DFT results

- Mn2CoRhZn4 (P4/mmm), periodic 2/2 multilayer: r2SCAN density of states N(E) averaged over approximately E_F ± 0.4 eV 0.414 states/eV per atom, electron spin polarization in an energy window around E_F -39.10 %, highest spin moment of any atom 4.014 Bohr magnetons, orbital magnetic moment μ_L of the most magnetic species 0.003 Bohr magnetons
- AuAlSn (P4_2/mmc), periodic 1/1 multilayer: r2SCAN density of states N(E) averaged over approximately E_F ± 0.4 eV 0.255 states/eV per atom, G_H 18.25 GPa, Hill Young's modulus E_H 51.14 GPa, polycrystalline Poisson's ratio ν (Hill average) 0.401, longitudinal wave velocity of the polycrystalline aggregate 3.549 km/s, polycrystalline transverse sound velocity 1.443 km/s
- LaAmI6 (P-6), 1 + 1 superlattice: r2SCAN (remark: doubtful) density of states N(E) averaged over approximately E_F ± 0.4 eV 0.856 states/eV per atom, electron spin polarization in an energy window around E_F 71.35 %
- Ta2Rh2Cu2Ni3Pt3 (R3m), periodic 1/1 multilayer: r2SCAN+rVV10 density of states N(E) averaged over approximately E_F ± 0.4 eV 0.951 states/eV per atom
- Hf4Os2Al3In3 (P-6m2), periodic 1/1 multilayer: PBEsol density of states N(E) averaged over approximately E_F ± 0.4 eV 0.651 states/eV per atom, G_H 81.50 GPa, Hill Young's modulus E_H 207.2 GPa, polycrystalline Poisson's ratio ν (Hill average) 0.271, longitudinal wave velocity of the polycrystalline aggregate 4.717 km/s, polycrystalline transverse sound velocity 2.642 km/s
- MoCo4Pt (F-43m): PBEsol density of states N(E) averaged over approximately E_F ± 0.4 eV 1.461 states/eV per atom, electron spin polarization in an energy window around E_F -44.66 %, highest spin moment of any atom 0.814 Bohr magnetons
- Ta3Au (P4/mmm): PBEsol density of states N(E) averaged over approximately E_F ± 0.4 eV 0.875 states/eV per atom
- W4Ir2PtAg (Pmm2): vdW-DF-C09 density of states N(E) averaged over approximately E_F ± 0.4 eV 0.548 states/eV per atom
- Li4Ag (I4/m): HSE06 density of states N(E) averaged over approximately E_F ± 0.4 eV 0.324 states/eV per atom
- TiB (Pnma): r2SCAN density of states N(E) averaged over approximately E_F ± 0.4 eV 0.493 states/eV per atom
- CaYSeS (P4mm), periodic 4/4 multilayer: r2SCAN density of states N(E) averaged over approximately E_F ± 0.4 eV 0.295 states/eV per atom
- TiNbC (P3m1), 3 + 3 superlattice: HSE06 density of states N(E) averaged over approximately E_F ± 0.4 eV 0.516 states/eV per atom
- BaNi2Ga (R-3m): optB86b-vdW density of states N(E) averaged over approximately E_F ± 0.4 eV 0.697 states/eV per atom
- Nb2Ti2MoWCo2 (P4mm), periodic 1/1 multilayer: LDA density of states N(E) averaged over approximately E_F ± 0.4 eV 0.922 states/eV per atom
- Sc4Ir2CoNi (R-3m), 1 + 1 superlattice: PBEsol density of states N(E) averaged over approximately E_F ± 0.4 eV 0.518 states/eV per atom, G_H 51.21 GPa, Hill Young's modulus E_H 138.2 GPa, polycrystalline Poisson's ratio ν (Hill average) 0.349, longitudinal wave velocity of the polycrystalline aggregate 4.945 km/s, polycrystalline transverse sound velocity 2.379 km/s
- Ti3Te (Cmcm): HSE06 density of states N(E) averaged over approximately E_F ± 0.4 eV 0.525 states/eV per atom